{"compound": "BaMg2ZnSe4", "space_group": "Cmcm", "method": "r²SCAN+rVV10", "C44 [GPa]": 10.9, "C55 [GPa]": 32.3, "C66 [GPa]": 36.0}
{"compound": "monoclinic Li₂B₂Se₅", "space_group": "C2/c", "method": "r2SCAN", "C44 [GPa]": 40.3, "C55 [GPa]": 30.8, "C66 [GPa]": 39.5, "C15 [GPa]": -4.7, "C25 [GPa]": 9.3, "C35 [GPa]": 13.0}
{"compound": "Mn3TiO8", "space_group": "R-3m", "method": "r²SCAN+U+rVV10", "C11 [GPa]": 376, "C12 [GPa]": 71.6, "C13 [GPa]": 23.9, "C33 [GPa]": 47.3, "C44 [GPa]": 14.7, "C14 [GPa]": 4.3}
{"compound": "monoclinic AgAs₃O₈", "space_group": "C2/m", "method": "r2SCAN", "C46 [GPa]": -23.1}
{"compound": "trigonal RuFeBaO₆", "space_group": "P312", "method": "r²SCAN+U", "C11 [GPa]": 176, "C12 [GPa]": 105, "C13 [GPa]": 41.0, "C33 [GPa]": 79.0, "C44 [GPa]": 23.3, "C15 [GPa]": -16.7}
{"compound": "triclinic V₄CrCoO₁₂", "space_group": "P1", "method": "r²SCAN+U", "C11 [GPa]": 114, "C12 [GPa]": 52.4, "C13 [GPa]": 54.3, "C22 [GPa]": 137, "C23 [GPa]": 37.1, "C33 [GPa]": 119}
{"compound": "Mn2Ni3Si", "space_group": "P63/mmc", "method": "r2SCAN", "C11 [GPa]": 307, "C12 [GPa]": 88.4, "C13 [GPa]": 90.6, "C33 [GPa]": 360, "C44 [GPa]": 89.8}
{"compound": "orthorhombic AgHoSe₂", "space_group": "P2₁2₁2₁", "method": "r2SCAN", "C44 [GPa]": 29.5, "C55 [GPa]": 29.0, "C66 [GPa]": 23.3}